Computed values

According to PBE, V2WC3 (P-62c, no. 190) has a D(E) averaged from about 0.4 eV below to about 0.4 eV above EF of 0.754 states/eV per atom.

According to PBE, a neutral O vacancy (V_O) in LiCuO (Cmme, no. 67) (24-atom supercell) has a mean outward relaxation of the nearest neighbours around the defect of -0.130 Å and a largest displacement of a host atom of 0.239 Å.

At the PBEsol level, the (101) surface plane of SrCu2As2 (I4/mmm, no. 139) (slab thickness = 3.9 Å) shows a D(E) averaged from about 0.2 eV below to about 0.2 eV above EF of 0.342 states/eV per atom.

According to PBE+D3(BJ), a 2D sheet of NbWSe4 (C2/m, no. 12) (2 ML) has a ⟨dNN⟩ of 2.548 Å, a thickness t measured between outermost atomic centres of 9.783 Å and an average layer spacing d_avg of 6.327 Å.

At the PBEsol level, a Sc-on-Zr substitution (Sc_Zr) in ordered Hf0.5Zr0.5N (P-6m2, no. 187) (on 1 of 9 sublattice sites) shows a substitutional energy of -0.11 eV.

According to PBEsol, a neutral Ca self-interstitial (Ca_i) in ordered Sr0.8Ca0.2Cl2 (Immm, no. 71) (30-atom supercell) (remark: doubtful: the moment doesn't fit the electron count, so bands are partly filled on this k-mesh) has a total spin moment ms of the cell of 1.652 Bohr magnetons and a highest spin moment of any atom of 0.276 Bohr magnetons.

At the r²SCAN level, a Mn-on-Fe substitution (Mn_Fe) in rhombohedral BiFeO3 (on 1 of 6 sublattice sites) shows a substitutional energy of -0.84 eV.

According to PBE+D3(BJ), TiSbSe2Te2 (Pm, no. 6) has an average layer spacing d_avg of 6.026 Å.